Calculated properties

Task: estimate the r2SCAN+rVV10 shifted to the HSE06 gap result for LaPuBr5 in P21/m.
Answer: computed absorption threshold measured from the band-gap energy 0.02 eV, lowest photon energy with direct absorption coefficient α<sub>dir</sub> ≥ 10 μm⁻¹ 0.76 eV, absorption coefficient at 589 nm from direct transitions 5.0 per μm and limiting efficiency of a 0.5-micrometre-thick solar cell based on the direct absorption spectrum 20.7 %

Q: What does r2SCAN meta-GGA give for RuNi<sub>4</sub>W in F-43m, cubic?
A: The net spin moment is 0.33 μB per atom.

Q: What does r2SCAN meta-GGA give for Ba3SrRu2O9 in C2/c?
A: The average QTAIM atomic volume of Ba is 24.0 Å3, the average QTAIM atomic volume of Sr is 15.2 Å3, the average QTAIM atomic volume of Ru is 9.8 Å3 and the average QTAIM atomic volume of O is 14.1 Å3.

Q: What does r2SCAN meta-GGA give for Hf4Pd15In in P4/mmm?
A: The density of states at the Fermi energy is 0.094 per eV per atom.

Task: estimate the r2SCAN meta-GGA result for ScPd5Zn2 in I4/mmm (remark: metallic, and in good metals electrons carry most of the heat).
Answer: K/μ 2.67, longitudinal elastic wave velocity (v<sub>l</sub>) 4.91 km s⁻¹, v<sub>t</sub> 2.45 km s⁻¹, mean sound speed 2.75 km s⁻¹, Debye characteristic temperature 333 K and κ<sub>ph</sub>,min 0.90 W/(m K)

Q: What does r2SCAN meta-GGA give for Al<sub>2</sub>ZrSc<sub>3</sub> in P4/mmm, tetragonal?
A: The shear modulus is 46.3 GPa, the E-modulus is 116 GPa, the Poisson's ratio (μ) is 0.26, the calculated density is 3.72 g cm⁻³, the K is 79.7 GPa and the universal elastic anisotropy index is 3.9.

Q: What does r2SCAN meta-GGA give for Zn<sub>3</sub>Zr<sub>2</sub>Sc in P4/mmm, tetragonal?
A: The shear modulus is 44.7 GPa, the E-modulus is 117 GPa, the Poisson's ratio (μ) is 0.31, the calculated density is 6.39 g cm⁻³, the K is 102 GPa and the universal elastic anisotropy index is 2.2.

Task: estimate the r2SCAN meta-GGA result for Sc2SnC in R-3m.
Answer: nearest-neighbour Sc–C distance 2.29 angstrom and nearest-neighbour Sc–Sn distance 3.17 angstrom

Q: What does r2SCAN meta-GGA give for Pt<sub>3</sub>Pd<sub>2</sub>Ni<sub>4</sub> in C2/m, monoclinic?
A: The principal component of the electric field gradient at the palladium site is -1.24 ×10²¹ V/m², the palladium electric field gradient (EFG) asymmetry parameter is 0.46, the Pd quadrupolar coupling magnitude is 19.7 MHz and the highest ν<sub>NQR</sub>(Pd) is 5.70 MHz.

Q: What does r2SCAN meta-GGA give for AlPtLaSi<sub>2</sub> in I4mm, tetragonal?
A: The average partial charge on lanthanum by Bader partitioning is 1.55 e, the average partial charge on platinum by Bader partitioning is -2.25 e, the average partial charge on aluminum by Bader partitioning is 1.47 e and the average partial charge on silicon by Bader partitioning is -0.39 e.

Q: What does r2SCAN meta-GGA give for In<sub>2</sub>Cu<sub>9</sub>Sc in R-3m, rhombohedral?
A: The principal component of the electric field gradient at the scandium site is 2.57 ×10²¹ V/m², the scandium electric field gradient (EFG) asymmetry parameter is 0.00, the Sc quadrupolar coupling magnitude is 13.7 MHz, the highest ν<sub>NQR</sub>(Sc) is 2.93 MHz, the principal component of the electric field gradient at the indium site is 0.65 ×10²¹ V/m² and the indium electric field gradient (EFG) asymmetry parameter is 0.00.

Task: estimate the r2SCAN meta-GGA result for Fe<sub>7</sub>La<sub>2</sub> in R-3m, rhombohedral.
Answer: average volume per atom 16.5 Å³ per atom

Task: estimate the r2SCAN meta-GGA result for V<sub>2</sub>Ba<sub>2</sub>O<sub>7</sub> in P-1, triclinic.
Answer: bulk modulus B<sub>0</sub> 62 GPa

Task: estimate the r2SCAN+rVV10 result for Cd<sub>3</sub>PI<sub>2</sub>Cl in Pm, monoclinic.
Answer: m<sub>e</sub>* 0.25 m0

Task: estimate the r2SCAN meta-GGA result for Pd<sub>2</sub>Ni<sub>2</sub>TiZrHfAs<sub>4</sub> in Pm, monoclinic.
Answer: C<sub>44</sub> 70.3 GPa, C<sub>55</sub> 47.4 GPa, C<sub>66</sub> 72.2 GPa, C<sub>15</sub> 4.7 GPa, C<sub>25</sub> 0.5 GPa and C<sub>35</sub> 4.5 GPa

Q: What does r2SCAN meta-GGA give for PtZrSr in P4/nmm, tetragonal?
A: The heat of formation is -0.79 eV atom⁻¹.

Q: What does r2SCAN+rVV10 give for C<sub>16</sub>H<sub>12</sub>N<sub>2</sub>S<sub>3</sub> in P-1, triclinic?
A: The average QTAIM atomic volume of C is 10.3 Å3, the average QTAIM atomic volume of H is 6.7 Å3, the average QTAIM atomic volume of N is 16.3 Å3 and the average QTAIM atomic volume of S is 25.2 Å3.

Q: What does r2SCAN meta-GGA give for Mn<sub>4</sub>WNb in P-3m1, trigonal?
A: The Fermi-level DOS including spin-orbit effects is 0.70 per eV per atom and the SOC-corrected cohesive energy is 4.44 eV atom⁻¹.

Task: estimate the r2SCAN shifted to the HSE06 gap result for WBaN<sub>3</sub> in P1, triclinic.
Answer: n(0) 2.67, electronic part of the relative permittivity (ε<sub>el</sub>) 7.15, refractive index at 589 nm 3.07, long-wavelength refractive-index anisotropy 0.250, double refraction for 589 nm light 0.677 and lowest photon energy with direct absorption coefficient α<sub>dir</sub> ≥ 1 μm⁻¹ 2.18 eV

Task: estimate the r2SCAN meta-GGA result for CuRbCs<sub>2</sub>F<sub>6</sub> in Fm-3m, cubic.
Answer: average volume per atom 18.9 Å³ per atom

Q: What does r2SCAN+rVV10 give for AlLa<sub>2</sub>SrN in P4/mmm, tetragonal?
A: The average partial charge on strontium by Bader partitioning is 1.26 e, the average partial charge on lanthanum by Bader partitioning is 1.31 e, the average partial charge on aluminum by Bader partitioning is -2.01 e and the average partial charge on nitrogen by Bader partitioning is -1.86 e.

Task: estimate the r2SCAN meta-GGA result for Pd<sub>6</sub>Ba<sub>2</sub>SiP in R-3m, rhombohedral.
Answer: imaginary part of the interband dielectric function at 0.5 eV 24, imaginary part of the interband dielectric function at 0.75 eV 36, imaginary part of the interband dielectric function at 1 eV 27, imaginary part of the interband dielectric function at 1.25 eV 11, imaginary part of the interband dielectric function at 1.5 eV 14 and imaginary part of the interband dielectric function at 2 eV 16

Q: What does r2SCAN meta-GGA give for Au<sub>2</sub>RhY<sub>5</sub> in Pbam, orthorhombic?
A: The computed electronic band gap is 0.00 eV.

Q: What does r2SCAN+rVV10 shifted to the HSE06 gap give for Ba3As2S8 in R-3m?
A: The refractive index at 589 nm (E ⊥ c) is 2.63 and the index of refraction along c at a wavelength of 589 nm is 2.40.